Calculated properties

Compound & System & Functional & Remark & Reaction energy [eV] \\
\hline
oxygen vacancy (V_O) close to the interface between amorphous HfO2 and amorphous SiO2 & 0.6 Å into the amorphous HfO2 from interface 2, total charge +1, reaction: H in the O vacancy → the vacancy + H on a nearby anion & DFT (r2SCAN) & one path at one site in one model; an end point may not be fully relaxed; the end is hardly a minimum; the path dips below its start; the products have a lower arrangement; not checked against measurements & 1.97 \\